Computed values

- O3-NaCoO2 (space group R-3m), at 5 GPa: PBE mean electron effective mass 1.12 electron masses